r2SCAN molecular dynamics predicts that one impact of a neutral 75 eV Ar atom on clean (110)-oriented molybdenum surface (at normal incidence, aiming point 0.1 Å from the center of the largest gap between surface atoms, line of incidence 1.56 and 1.72 Å from two surface Mo atoms, substrate at 0 K, depths relative to the highest substrate atom, positive into the substrate) (remark: one trajectory, not a mean) has an E_kin of the slab at 22.1 fs of 3.14 eV, an E_kin of the slab at 26.4 fs of 7.60 eV, an E_kin of the slab at 30.4 fs of 19.13 eV, an E_kin of the slab at 68.8 fs of 46.98 eV, an E_kin of the slab at 163.4 fs of 23.21 eV and an E_kin of the slab at 225.9 fs of 23.23 eV.

r2SCAN molecular dynamics predicts that one impact of a neutral 25 eV Ar atom on β-Si₃N₄(0001) with 6.0 NH₂/nm² and 6.0 NH/nm² after substituting Cl for 4.0 NH₂/nm² (normally incident, aimed 1.45 Å from Cl at height 0.3 Å and 1.65 Å from H at depth 0.8 Å, substrate temperature 0 K, depths relative to the highest substrate atom, negative above it) (remark: one trajectory, not a mean) has an E_kin of the slab at 1.2 fs of 0.00 eV, an E_kin of the slab at 7.1 fs of 0.00 eV, an E_kin of the slab at 13 fs of 0.01 eV, an E_kin of the slab at 19 fs of 0.26 eV, an E_kin of the slab at 26.7 fs of 3.11 eV and an E_kin of the slab at 33.9 fs of 6.20 eV.